When Ca on Si's site in 4H-SiC (P63mc) (in its lowest form at each charge) is calculated with DFT-HSE06 (remark: the spin is unsure; not checked against measurements), the acceptor ionization energy (0/-) is 1.11 eV, the shift per unit pressure of the (0/-1) defect level measured from the valence band edge, ET − EV is 4 meV/GPa and the pressure coefficient of the energy separation from the (0/-1) level up to the CBM is -1 meV/GPa.
We ran HSE06 + a hydrogenic model with r²SCAN's band mass on interstitial Na in zinc-blende InSb (F-43m) (remark: an unsure finite-size correction; a lower state may be missing; spin-orbit coupling matters here, and is left out; this method missed its lab check) and found that its E(+/0) - E_VBM is 0.36 eV and its donor ionization energy (+/0) is 0.00 eV.
We ran r²SCAN+rVV10 + SOC on Cu adatom on free-standing monolayer 2H-WSe2 (remark: such values missed their lab check) and found that its E(+/0) - E_VBM is 0.66 eV, its donor ionization energy (+/0) is 0.76 eV, its (+1/0) transition level referenced to vacuum is -4.43 eV, its acceptor ionization energy (0/-) is 1.66 eV, its E_CBM - E(0/-) is -0.25 eV and its (0/-1) transition level referenced to vacuum is -3.43 eV.
When Zr_N in free-standing monolayer β-ZrNCl is calculated with dielectric-dependent range-separated hybrid r²SCAN (remark: depends on the cell's size; the same atoms are lower as another defect; such values missed their lab check), the acceptor ionization energy (0/-) is 3.90 eV, the E_CBM - E(0/-) is -0.02 eV and the (0/-1) transition level referenced to vacuum is -4.07 eV.
When an adatom of H on free-standing monolayer arsenene (buckled honeycomb) is calculated with rev-vdW-DF2 (remark: such values missed their lab check), the E(+/0) - E_VBM is 0.47 eV, the donor ionization energy (+/0) is 1.09 eV, the (+1/0) transition level referenced to vacuum is -5.02 eV, the acceptor ionization energy (0/-) is 1.23 eV, the E_CBM - E(0/-) is 0.33 eV and the (0/-1) transition level referenced to vacuum is -4.26 eV.
We ran DFT-HSE06 on an adatom of Ti on free-standing monolayer 1T-SnSe2 (remark: depends on the cell's size; such values missed their lab check) and found that its E(2+/+) - E_VBM is 0.57 eV, its E_CBM - E(2+/+) is 0.96 eV and its (+2/+1) transition level referenced to vacuum is -6.01 eV.
When interstitial O in a non-crystalline In-Ga-Zn mixed oxide (In:Ga:Zn = 1:1:4 by moles of metal) (O_a–O_b peroxo species when q = 0, r(O_a–Zn) = 2.00 Å, r(O_a–In) = 2.23 Å, r(O_b–Zn) = 1.97, 1.98 Å) is calculated with DFT-r2SCAN (remark: a learned potential made the glass; not checked against measurements, and a related check on crystals missed; one site in one model; includes a lasting rearrangement of the glass), the E(0/2-) - E_VBM is 0.44 eV.
We ran r²SCAN+rVV10 + SOC on freestanding monolayer h-BN with Nb substituted at the B site (remark: such values missed their lab check) and found that its E(2+/+) - E_VBM is -1.67 eV, its (+2/+1) transition level referenced to vacuum is -7.72 eV, its E(+/0) - E_VBM is 1.42 eV, its (+1/0) transition level referenced to vacuum is -4.62 eV, its acceptor ionization energy (0/-) is 4.16 eV and its (0/-1) transition level referenced to vacuum is -1.88 eV.
When interstitial O (O(i)) in tetragonal rutile SnO2 (ground-state structure at each charge state q) is calculated with DFT-HSE06 (remark: not checked against measurements), the E(+/0) - E_VBM is 0.91 eV, the shift per unit pressure of the (+1/0) defect level measured from the valence band edge, ET − EV is -17 meV/GPa and the pressure coefficient of the energy separation from the (+1/0) level up to the CBM is 72 meV/GPa.
When intralayer interstitial O in free-standing monolayer MoTe2 (2H phase) is calculated with rev-vdW-DF2 (remark: such values missed their lab check), the E(+/0) - E_VBM is -0.20 eV, the donor ionization energy (+/0) is 1.31 eV, the (+1/0) transition level referenced to vacuum is -5.28 eV, the acceptor ionization energy (0/-) is 1.31 eV, the E_CBM - E(0/-) is -0.21 eV and the (0/-1) transition level referenced to vacuum is -3.77 eV.
We ran DD-r²SCAN on Pb at the Si position (Pb(Si)) in alpha-quartz SiO2 (P3221) (ground-state structure at each charge state q) (remark: a doubtful state; not checked against measurements) and found that its E(-/2-) - E_VBM is 6.73 eV, its shift per unit pressure of the (-1/-2) defect level measured from the valence band edge, ET − EV is 9 meV/GPa and its pressure coefficient of the energy separation from the (-1/-2) level up to the CBM is 120 meV/GPa.
We ran DFT-HSE06 on W on Hf's site in HfZrO4 (Pc) (net spin 3 μB at charge -1 and 2 μB at charge -2) (remark: one charge is never the lowest (negative U)) and found that its E(-/2-) - E_VBM is 5.06 eV and its E_CBM - E(-/2-) is 0.56 eV.